Computed values

Crystal & Symmetry & Case & Theory & Remark & Result \\
\hline
B3 AlP & - & Zn$_{i}$ defect, charge +2, no free-carrier scattering & r²SCAN + T-matrix and Boltzmann transport & this method missed its lab check on dopants that give free carriers; the defect's scattering is probably a little low & threshold defect concentration (lowering the lattice thermal conductivity at 300 K by 10%) 4.5e+18 cm⁻³; threshold defect concentration (lowering the lattice thermal conductivity at 300 K by 50%) 6.2e+19 cm⁻³ \\
pristine AlN (10$\bar{1}$0) facet & - & C atom (in C2H6N; bonded to 3 H and N; C-N 1.42 Å) of reacted HfCp(NMe2)3 (split into C9H17HfN2 (on Al and N) and C2H6N (on Al)), coverage 0.59 per nm² & r²SCAN+rVV10 & other products may be lower & shortest bond length C-H 1.09 Å; longest bond length C-H 1.16 Å; height above the adsorbate-free surface's top heavy atom 2.1 Å \\
hydroxylated (0001) face of La$_2$O$_3$ in the hexagonal phase with an areal density of 10.0 OH per nm² & - & band of the bend of OH bonded to two La (mixed with the bend of OH bonded to three La; one mode per cell) at the reacting site after the step O-H* + MoO2Cl2 → O-MoO2Cl* + HCl, 1.2 nm² cell & rev-vdW-DF2 & not checked against measurements; one of several forms of this termination; the product may have lower forms; less sure, as it couples to atoms that were held & infrared intensity (per cell, field normal to the surface) 1.5 km/mol \\
CH2OH adsorbed on Mo(321) precovered with 2.7 CH2CHCH2 per nm² & - & 1.11 nm² cell & r²SCAN+rVV10//rev-vdW-DF2 & the same calculation in rev-vdW-DF2 missed its lab check on clean surfaces & formation energy (against CH4(g), H2O(g) and H2(g)) 0.63 eV; change in adsorption energy from the clean surface (positive if weaker) 0.39 eV \\
Mo(NH$_3$)I$_4$* dissociation to Mo(NH$_3$)I$_3$* and I* on the Mo/N termination of β-Mo$_2$N(001) & - & - & harmonic transition-state theory on rev-vdW-DF2 & this method missed its lab check on barriers; close to its periodic image, so may depend on the cell's size; no saddle, as the path falls straight to the products; a reactant or product has no intact minimum; further bonds break past the saddle & log10 of the backward rate constant in s⁻¹ (300 °C, per site at unit coverages) 12.1 \\
CF$_3$CHCHC(CF$_3$)O* on Al/Cu-terminated θ-CuAl$_2$(101) & - & - & detailed balance with unit sticking on RPBE//rev-vdW-DF2 & the same calculation in rev-vdW-DF2 missed its lab check on binding energies; the surface itself rearranges & log10 of the desorption rate constant in s⁻¹ (200 °C) 8.6; log10 of the desorption rate constant in s⁻¹ (300 °C) 10.4; log10 of the desorption rate constant in s⁻¹ (400 °C) 11.6 \\
non-crystalline In–Ga–Zn oxide with [In]:[Ga]:[Zn] = 3:2:1 & - & Ga atom (bonded to 5 O; 3.77 Å from the defect) at interstitial H (charge -1; as H on metal; nearest metals In at 1.8 Å, Ga at 2.5 Å, Zn at 2.7 Å, In at 3.0 Å and Ga at 3.1 Å) & DFT (r2SCAN) & such values missed their lab check; a learned potential made the glass; usually not the lowest form at this charge & quadrupole coupling C_Q of ⁷¹Ga -18.6 MHz; field-gradient asymmetry η 0.25 \\
non-crystalline In–Ga–Zn oxide with [In]:[Ga]:[Zn] = 2:3:1 & - & O atom (bonded to 2 Ga and 1 Zn; 2.87 Å from the defect) at an O vacancy (charge 0; the missing O was bonded to 1 In and 2 Ga; nearest metals Ga at 1.5 Å, In at 1.9 Å, Ga at 2.4 Å, Ga at 3.3 Å and Ga at 3.7 Å) & DFT (r2SCAN) & not checked against measurements; a learned potential made the glass; with the core hole its sign may differ & initial-state O 1s binding-energy shift (relative to its element's mean in the defect-free film) -0.33 eV; initial-state O 1s binding-energy shift (relative to the same atom without the defect) -0.10 eV \\
non-crystalline In–Ga–Zn oxide with [In]:[Ga]:[Zn] = 3:1:1 & - & Zn atom (bonded to 5 O; 2.32 Å from the defect) at interstitial H (charge -1; as a hydroxyl; nearest metals Zn at 2.3 Å, In at 2.4 Å, In at 2.5 Å, In at 3.0 Å and In at 3.2 Å) & LAK on r²SCAN geometries & such values missed their lab check; a learned potential made the glass; it may ionize in a larger cell; metals trap two of the electrons, and in HSE06 such forms are almost never as stable as charge +1; the sign means little, as η is near 1 & quadrupole coupling C_Q of ⁶⁷Zn 17.1 MHz \\
unpassivated germanium (100) in the p(2×2) tilted-dimer structure & - & surface Ge atom (bonded to 4 Ge, and to W of the adsorbate; 1.9 Å below the adsorbate-free surface's top heavy atom) beside the adsorbed product of the step WF5* → WF4* + F* (earlier: WF6 dissociates at its bond to F), coverage 0.78 per nm² & PBEsol ΔSCF on r²SCAN+rVV10 geometries & its lab check passed, but had no case like this; a 3p hole stands in for the 3d one; the product may have lower forms; less sure, as electrons probably drifted into a level that the hole pulls down & core-level Ge 3d5/2 binding energy (from the vacuum level of the adsorbate-free surface, calibrated to one measured line) 33.65 eV; core-level Ge 3d5/2 binding-energy shift (relative to the substrate's own line) -0.17 eV \\
non-crystalline In–Ga–Zn oxide with [In]:[Ga]:[Zn] = 1:3:6 & - & O atom (bonded to 1 In, 1 Ga and 1 Zn; 3.06 Å from the defect) at an O vacancy holding one H (charge +1; as H on metal; the missing O was bonded to 1 Ga and 3 Zn; nearest metals Zn at 1.7 Å, Zn at 2.1 Å, Ga at 2.7 Å, Zn at 2.7 Å and Ga at 3.5 Å) & HSE06 on r²SCAN geometries & such values missed their lab check; a learned potential made the glass & quadrupole coupling C_Q of ¹⁷O 4.65 MHz \\
o-HfO$_2$ & Pca2$_1$ & Y$_{Hf}$-Al$_{Hf}$ complex, charge -1, spin 1/2, about C1 symmetry, nucleus: Al with 6 O at 1.90 to 2.04 Å, part of the defect, 1.9 Å from the atom with the most spin & DD-PBE0 on HSE06 geometries & this charge is never the stable one; the electron may be partly the host's own & quadrupole coupling eQVzz/h of ²⁷Al -4.66 MHz; net spin on the atom (in its Voronoi cell) -0.010 electrons \\